According to r2SCAN, Ca2MgZn2 (Cmmm) has a plasma frequency of 4.86 eV, a rms Fermi velocity of 6.18 ×10⁵ m/s, a resistivity times mean free path of 14.1 ×10⁻¹⁶ Ω m², a lowest plasma frequency of 3.62 eV, a highest plasma frequency of 5.48 eV and a resistivity times mean free path along best axis of 11.2 ×10⁻¹⁶ Ω m².

At the r2SCAN level, hexagonal TmCd2 (P6/mmm) shows a plasma frequency of 5.81 eV, a rms Fermi velocity of 7.08 ×10⁵ m/s, a resistivity times mean free path of 11.1 ×10⁻¹⁶ Ω m², a lowest plasma frequency of 5.21 eV, a highest plasma frequency of 6.86 eV and a resistivity times mean free path along best axis of 7.84 ×10⁻¹⁶ Ω m².